{"compound": "monoclinic ZrO2", "space_group": "P21/c, #14", "system": "Zr-site Pd, charge -3, spin 1/2, about C1 symmetry, nucleus: Zr with 7 O at 1.96 to 2.31 Å, 3.69 Å from the atom with the most spin", "method": "r2SCAN on HSE06 geometries", "remark": "not checked against measurements", "C_Q(⁹¹Zr) [MHz]": 24.7}
{"compound": "HfZrO4", "space_group": "Pc", "system": "C on O's site next to Ga on Hf's site, polar orthorhombic phase, Hf and Zr in alternate (001) planes, charge 0, spin 1/2, on the O site with 2 Hf and 1 Zr at a mean 2.11 Å, about C1 symmetry, nucleus: Zr with 7 O at 2.08 to 2.24 Å, 3.1 Å from the atom with the most spin", "method": "DD-PBE0 on HSE06 geometries", "remark": "this charge is never the stable one", "C_Q(⁹¹Zr) [MHz]": -34.6, "net unpaired spin inside the atomic Voronoi polyhedron [electrons]": 0.011}